Formula  System  Method  Remark  Result
a-HfO₂/a-InGa₃Zn₂O₈ interface with a nearby oxygen vacancy  0.7 Å into the amorphous InGa3Zn2O8 from interface 1, total charge 0, reaction: the O vacancy + H2 → 2 H on its cations  RPBE  one path at one site in one model; an end point may not be fully relaxed; the products have a lower arrangement; not checked against measurements  EFS − E(site⁰) − E(H₂, gas) 1.81 eV
non-crystalline InGaZnO₄ formed by cooling at 270 kelvin per picosecond  O atom (bonded to 2 In and 2 Ga; 3.72 Å from the defect) at interstitial H (charge -1; as a hydroxyl; nearest metals Ga at 2.5 Å, Zn at 2.6 Å, Zn at 2.7 Å, In at 2.7 Å and Zn at 2.8 Å)  r²SCAN  such values missed their lab check; a learned potential made the glass; it may ionize in a larger cell; metals trap two of the electrons, and in HSE06 such forms are almost never as stable as charge +1; includes a lasting rearrangement of the glass  ¹⁷O quadrupole coupling constant (C_Q) 4.28 MHz; asymmetry parameter η of the electric field gradient tensor 0.43
the reaction SiClN(C(CH3)(NCH3))(CH3)* → Me-amd* + SiCl* on Si-terminated MnP-type RhSi(011) (axes b < a < c)  Me-amd: N,N'-dimethylacetamidinate  harmonic transition-state theory on optB88-vdW//rev-vdW-DF2  the same calculation in rev-vdW-DF2 missed its lab check on barriers  log10 kf(200 °C) in s⁻¹ 6.0; log10 kf(300 °C) in s⁻¹ 7.2; log10 kf(400 °C) in s⁻¹ 8.1
the aqueous cleavage of the Ti-N bond of Ti(OH)3-NH2 (a cluster model of the oxidised surface of a nitride of Ti) by H2O2 (keeping its O-O bond)  3 further explicit waters, etchant at 1 mol/L, a path on which the metal first binds the new group  LC-ωPBE-D3(BJ)/SMD//B3LYP-D4  this method missed its lab check; includes the metal's uptake of water; the metal may hold too few waters  Gibbs energy change ΔG for forming the prereaction complex from the separated reactants at 25 °C -7.4 kJ/mol; G(TS1) − G(separated reactants) for Ti–O formation at 25 °C 2.8 kJ/mol; G_rel of the 1st intermediate (intact bond, new metal-bound group other than H2O, T = 25 °C, referenced to separated reactants) -4.7 kJ/mol; ΔG‡(TS2, H transfer) measured from the separated reactants at 25 °C 40.4 kJ/mol; Gibbs free energy of the second intermediate (bond intact, new non-water ligand on the metal) relative to the separated reactants at 25 °C -7.5 kJ/mol; ΔG(TS3) vs. separated reactants (Ti–O formation, H transfer, 25 °C) -7.8 kJ/mol